compound; space group; functional; E_f [eV per atom]
MoCu; Pnma; DFT (PBEsol); 0.24